Compound, Symmetry, System, Functional, Remark, Result
Li5NbO5, C2/m, "Zn substituting for Li (site 2 of 3), 1 in 15", PBEsol, doubtful, net spin magnetic moment per cell 0.294 μ_B; largest local spin magnetic moment μ_spin 0.086 μ_B
CrNiO4, C2/m, "two-dimensional (2D) nanosheet, 1L", LDA, -, WF 7.31 eV
alpha-CrSr2O4, -, -, r²SCAN, -, magnetic moment 0.29 Bohr magnetons per atom
MoW2Nb2(1 0 0), C2/m, d_slab = 19.4 Å, PBEsol, -, mean density of states in a window of roughly ±0.2 eV centred on EF 0.577 states/eV per atom
HfPbS3(0 1 0), Pnma, d_slab = 5.7 Å, PBEsol, -, electron affinity 4.16 eV
PtLaSi3, Fmm2, -, PBE, -, unit-cell edge length a 6.191 Å; b-axis lattice constant 6.183 Å; cell length c 9.676 Å; ρ_calc 7.500 g/cm3; average nearest-neighbor distance ⟨dNN⟩ 2.588 Å; mean bond length at the La site for 17-fold coordination 3.303 Å
NbMnLiO4, P4322, "neutral vacant manganese site, 28 atoms per supercell", r²SCAN, -, net spin magnetic moment per cell 13 μ_B; largest local spin magnetic moment μ_spin 4.444 μ_B
Cs3RbCl4, Im-3m, -, PBEsol, -, longitudinal wave speed cL in a polycrystal 2.918 km s⁻¹; polycrystalline transverse sound velocity 1.671 km s⁻¹; elastic Debye temperature θD 172.6 K